First-principles data

PBEsol with a finer k-mesh on r2SCAN+rVV10 geometries run on MFM capacitor at V = 0 (film: Pca21 Hf₀.₅Zr₀.₅O₂ (001), both electrodes: TiN (111) with Ti termination), 8 cation planes thick, ordered alloy, rock-salt TiN strained to fit the film, abrupt single-domain model, polarization counted from cubic fluorite, polarized from bottom to top, with one O vacancy between cation planes 6 and 7 from the bottom, on a site that is fourfold in the bulk, one per 79 Å², neutral cell (remark: not checked against measurements; the film became distorted at an interface) finished: vacancy creation energy referred to O₂ at 0 K, with no correction = 5.81 eV
PBEsol with a finer k-mesh on r2SCAN+rVV10 geometries run on slab of Pca2_1 Hf₀.₅Zr₀.₅O₂(111) in contact on both sides with the (111) surface of short-circuited rhodium electrodes, 6 cation planes thick, ordered alloy, fcc Rh strained to fit the film, abrupt single-domain model, polarization counted from cubic fluorite, polarized from bottom to top, with one O vacancy just under cation plane 3 from the bottom (by its place in the cubic fluorite), on a site that is fourfold in the bulk, one per 45 Å², neutral cell (remark: not checked against measurements) finished: vacancy creation energy referred to O₂ at 0 K, with no correction = 5.98 eV
PBEsol with a finer k-mesh on r2SCAN+rVV10 geometries run on ferroelectric orthorhombic (Pca2_1) Hf₀.₅Zr₀.₅O₂(001) sandwiched between short-circuited Si-terminated MoSi₂(001) electrodes, 8 cation planes thick, ordered alloy, tetragonal MoSi2 strained to fit the film, abrupt single-domain model, polarization counted from cubic fluorite, polarized from bottom to top, with one O vacancy in the outermost layer at the top interface, one per 53 Å², neutral cell (remark: not checked against measurements) finished: vacancy creation energy referred to O₂ at 0 K, with no correction = 4.30 eV
PBEsol on r2SCAN+rVV10 geometries run on short-circuited Mo(110)/Hf₀.₅Zr₀.₅O₂(001)/Mo(110) capacitor with a polar Pca2_1 film, 8 cation planes thick, ordered alloy, bcc Mo strained to fit the film, abrupt single-domain model, polarization counted from cubic fluorite, polarized from bottom to top, with one O vacancy between cation planes 1 and 2 from the bottom, on a site that is threefold in the bulk, one per 79 Å², neutral cell (remark: not checked against measurements) finished: vacancy creation energy referred to O₂ at 0 K, with no correction = 5.48 eV
r2SCAN+rVV10 run on ferroelectric orthorhombic (Pca2_1) Hf₀.₅Zr₀.₅O₂(001) sandwiched between short-circuited Co-terminated CoSi₂(001) electrodes, 8 cation planes thick, ordered alloy, fluorite-type CoSi2 strained to fit the film, abrupt single-domain model, polarization counted from cubic fluorite, polarized from bottom to top, with one O vacancy in the outermost layer at the top interface, one per 53 Å², neutral cell (remark: not checked against measurements; the electrode is strained by up to 5.1%) finished: vacancy creation energy referred to O₂ at 0 K, with no correction = 5.12 eV, electron donation from the defect to the bottom electrode (BE) atoms by Bader partitioning = 0.06, defect-induced change in total Bader electron population of the top electrode's host atoms = 0.76
PBEsol with a finer k-mesh on r2SCAN+rVV10 geometries run on a shorted capacitor of polar (Pca21) Hf0.5Zr0.5O2 (001) between RhAl(110) electrodes, 8 cation planes thick, ordered alloy, CsCl-type RhAl strained to fit the film, abrupt single-domain model, polarization counted from cubic fluorite, polarized from bottom to top, with one O vacancy in the outermost layer at the top interface, one per 79 Å², neutral cell (remark: not checked against measurements) finished: vacancy creation energy referred to O₂ at 0 K, with no correction = 3.99 eV
r2SCAN+rVV10 run on short-circuited Ru(0001)/Hf₀.₅Zr₀.₅O₂(111)/Ru(0001) capacitor with a polar Pca2_1 film, 6 cation planes thick, ordered alloy, hcp Ru strained to fit the film, abrupt single-domain model, polarization counted from cubic fluorite, polarized from bottom to top, with one O vacancy just under cation plane 3 from the bottom (by its place in the cubic fluorite), on a site that is threefold in the bulk, one per 45 Å², neutral cell (remark: not checked against measurements; includes a change in the film far from the defect) finished: vacancy creation energy referred to O₂ at 0 K, with no correction = 6.53 eV
PBEsol on r2SCAN+rVV10 geometries run on a shorted capacitor of polar (Pca21) Hf0.5Zr0.5O2 (001) between O-ended RuO2(100) electrodes, 8 cation planes thick, ordered alloy, rutile RuO2 strained to fit the film, abrupt single-domain model, polarization counted from cubic fluorite, polarized from bottom to top, with one O vacancy in the outermost layer at the bottom interface, one per 79 Å², neutral cell (remark: not checked against measurements; an energy is sensitive to spin; the film became distorted at an interface) finished: vacancy creation energy referred to O₂ at 0 K, with no correction = 1.88 eV